DFT results

Q: What does PET-OMat-S (machine-learned potential) give for Nb3Ge2 (P4/mbm)?
A: The bulk modulus K is 174 GPa.

Q: What does MACE-MPA-0 (machine-learned potential) give for Sc3RuCoAl2Ga2 (Pm)?
A: The bulk modulus K is 106 GPa.

Task: estimate the DFT (r2SCAN) result for K2Ag2ZrTe4 (C222).
Answer: bulk modulus K 21 GPa

Task: estimate the DFT (PBEsol) result for Hf2IrRhAs2 (P-4m2).
Answer: bulk modulus K 172 GPa

Task: estimate the DFT (PBEsol) result for Zn3Cu2Au4 (C2/m).
Answer: bulk modulus K 149 GPa

Task: estimate the PET-OMat-S (machine-learned potential) result for Sc4SbS4 (C2/m).
Answer: bulk modulus K 65 GPa

Task: estimate the DFT (PBEsol) result for Al2Rh3W (P4/mmm).
Answer: bulk modulus K 247 GPa

Q: What does DFT (PBEsol) give for Ag6CaSr2 (P6/mmm)?
A: The bulk modulus K is 47 GPa.

Q: What does PET-MAD-S 1.6 (machine-learned potential) give for Mo6Ti7Hf (Pm)?
A: The bulk modulus K is 144 GPa.

Q: What does MACE-MPA-0 (machine-learned potential) give for PtCo3Pd4Fe (Cm)?
A: The bulk modulus K is 183 GPa.

Task: estimate the MACE-MPA-0 (machine-learned potential) result for Ti3CN2 (P4/nmm).
Answer: bulk modulus K 264 GPa

Q: What does SevenNet-0 (machine-learned potential) give for IrRh2CoAl4 (R-3m)?
A: The bulk modulus K is 195 GPa.

Q: What does PET-OMat-S (machine-learned potential) give for Ni2Co5Rh (Pmmn)?
A: The bulk modulus K is 165 GPa.

Q: What does BEEF-vdW give for InTlAg2S4 (I-4)?
A: The bulk modulus K is 44 GPa.

Task: estimate the PET-OMat-S (machine-learned potential) result for Sn3Pd2 (P63/mmc).
Answer: bulk modulus K 83 GPa

Task: estimate the DFT (PBEsol) result for SnPd2Sc2 (P4/mbm).
Answer: bulk modulus K 114 GPa